DFT results

The etch step (*Si)2SiH2 → the surface without it + SiH2(g) (SiH2 leaving; once the site has reacted with 1 H2) on Si(100)-(2×1):H with one H per dimer atom (computational cell spanning 1.18 nm² in the surface plane) was studied in r2SCAN+rVV10 (remark: its k-points omit Γ, so the gap may be too wide), where its highest occupied level of the slab (before the step, relative to vacuum) equals -5.26 eV, its lowest unoccupied level of the slab (before the step, relative to vacuum) equals -3.52 eV, its highest occupied level of the slab (after the step, with any gaseous product gone, relative to vacuum) equals -5.36 eV and its lowest unoccupied level of the slab (after the step, with any gaseous product gone, relative to vacuum) equals -4.35 eV.